crystal	symmetry	case	functional	result	expt.
InSbSe2Te	R3m	-	LDA	lowest zone-centre optic mode frequency (negative when imaginary) 51.64 cm⁻¹	-
KBiO$_2$	R-3m, no. 166	-	PBE	lowest zone-centre optic mode frequency (negative when imaginary) -66.53 cm⁻¹	-
TiAl	P-6m2	-	SevenNet-0 (machine-learned potential)	lowest zone-centre optic mode frequency (negative when imaginary) 137.0 cm⁻¹	-
ordered Pt$_2$Ge$_{1.5}$Si$_{1.5}$	Pm, no. 6	-	SevenNet-0 (machine-learned potential)	lowest zone-centre optic mode frequency (negative when imaginary) 31.09 cm⁻¹	-
Li$_8$Te$_3$O	Pm-3m, no. 221	-	RPBE	lowest zone-centre optic mode frequency (negative when imaginary) -154.8 cm⁻¹	-
L12 PdCo$_3$	-	-	PBEsol	lowest zone-centre optic mode frequency (negative when imaginary) 103.8 cm⁻¹	-
Ba2BiTaO6	R-3	-0.8% biaxial strain in the (0001) plane	PBEsol	lowest zone-centre optic mode frequency (negative when imaginary) -39.63 cm⁻¹	-
ZrPI	-	2D form, +2% biaxial strain in its plane	LDA	lowest zone-centre optic mode frequency (negative when imaginary) 91.41 cm⁻¹	-
NbNF	Cmmm, no. 65	-	MACE-MPA-0 (machine-learned potential)	lowest zone-centre optic mode frequency (negative when imaginary) -56.74 cm⁻¹	-
ordered CdSe$_{0.5}$Te$_{0.5}$	R3m, no. 160	+2.4% biaxial strain in the (0001) plane, other dimensions held	PET-OMat-S+D3(BJ) (machine-learned potential)	lowest zone-centre optic mode frequency (negative when imaginary) 30.66 cm⁻¹	-
β-tin Ge	-	-	MACE-MPA-0 (machine-learned potential)	lowest zone-centre optic mode frequency (negative when imaginary) 79.65 cm⁻¹	-
Hg2SeTe	R3m	-	r2SCAN	lowest zone-centre optic mode frequency (negative when imaginary) 18.26 cm⁻¹	-
In2PAs	P-4m2	+2.25% uniaxial strain along [001], other dimensions held	PBEsol	lowest zone-centre optic mode frequency (negative when imaginary) 60.93 cm⁻¹	-
Cd$_3$SnSe$_3$Te	P3m1, no. 156	on the lattice of Cd3ZnSe3Te	PET-OMAD-S (machine-learned potential)	lowest zone-centre optic mode frequency (negative when imaginary) -33.15 cm⁻¹	-
Na$_2$ZnHfO$_4$	C2/m, no. 12	+1.2% shear strain between [010] and [100]	SevenNet-l3i5+D3(BJ) (machine-learned potential)	lowest zone-centre optic mode frequency (negative when imaginary) 103.3 cm⁻¹	-
TaCuAl	Cmmm, no. 65	-	MACE-MPA-0 (machine-learned potential)	lowest zone-centre optic mode frequency (negative when imaginary) 90.20 cm⁻¹	-
Mo$_9$PtNiCu	P4mm, no. 99	-	MACE-MPA-0 (machine-learned potential)	lowest zone-centre optic mode frequency (negative when imaginary) 67.11 cm⁻¹	-
HfPd$_4$AuZn$_2$	R-3m, no. 166	-	PET-MAD-S 1.6 (machine-learned potential)	lowest zone-centre optic mode frequency (negative when imaginary) 43.21 cm⁻¹	-
InScSe$_3$	P6$_3$/mmc, no. 194	-	PBEsol	lowest zone-centre optic mode frequency (negative when imaginary) 28.02 cm⁻¹	-
hexagonal Ge$_2$Sb$_2$Te$_5$	-	-2.4% biaxial strain in the (0001) plane	rVV10	lowest zone-centre optic mode frequency (negative when imaginary) -29.20 cm⁻¹	-
Ta$_2$NbC$_3$	P-6, no. 174	-	revPBE	lowest zone-centre optic mode frequency (negative when imaginary) 88.79 cm⁻¹	-
InGa$_2$As$_3$	I-4m2, no. 119	-1.6% biaxial strain in the (001) plane	GFN1-xTB (tight binding)	lowest zone-centre optic mode frequency (negative when imaginary) 31.12 cm⁻¹	-
nisbite (NiSb$_2$)	-	+1.6% biaxial strain in the (010) plane, other dimensions held	PBEsol	lowest zone-centre optic mode frequency (negative when imaginary) 82.66 cm⁻¹	-
NiCu$_3$Al	R3m, no. 160	-	PET-OMat-S (machine-learned potential)	lowest zone-centre optic mode frequency (negative when imaginary) 75.95 cm⁻¹	-
Hf$_2$ZrS$_6$	C2/m, no. 12	-	PBE+D3(BJ)	lowest zone-centre optic mode frequency (negative when imaginary) 54.94 cm⁻¹	-
Cu$_2$InAlO$_4$	C2/m, no. 12	-	SevenNet-l3i5 (machine-learned potential)	lowest zone-centre optic mode frequency (negative when imaginary) 102.1 cm⁻¹	-
w-BN	P63mc	+2% uniaxial strain along [1-100], other dimensions held	LDA	lowest zone-centre optic mode frequency (negative when imaginary) 472.1 cm⁻¹; average electronic part of the relative permittivity 4.588	unstrained BN (cubic): electronic permittivity 4.5 (polycrystal, 298 K, hot-pressed compact of crystallites, infrared reflectivity oscillator analysis)
Cu2O	Pn-3m	-1.2% biaxial strain in the (001) plane	AM05	lowest zone-centre optic mode frequency (negative when imaginary) 72.00 cm⁻¹	-
LiCrAsI	P3m1, no. 156	-	revPBE	lowest zone-centre optic mode frequency (negative when imaginary) 79.80 cm⁻¹	-
SnGe$_3$Si$_2$N$_8$	Pm, no. 6	-	MACE-MPA-0 (machine-learned potential)	lowest zone-centre optic mode frequency (negative when imaginary) 82.57 cm⁻¹	-
ordered Sn$_{0.5}$Ge$_{0.5}$Te	Cm, no. 8	-	LDA	lowest zone-centre optic mode frequency (negative when imaginary) 40.50 cm⁻¹	-
Co2PdSi6	P-3m1	-	PET-OMat-S (machine-learned potential)	lowest zone-centre optic mode frequency (negative when imaginary) 74.97 cm⁻¹	-